According to r²SCAN+rVV10, a surface W atom (bonded to 10 W, and to O of the adsorbate; 0.1 Å above the adsorbate-free surface's top heavy atom; one of 3 alike) beside reacted Si(nPr)(OMe)3 (split into C5H13O2Si (on W) and CH3O (on W)) on clean (110) surface of tungsten (coverage 0.67 per nm²) (remark: other products may be lower) has a minimum W–W bond length of 2.72 angstrom, a length of the longest tungsten–tungsten bond of 3.20 angstrom and a d(W–O_ads) of 2.18 angstrom.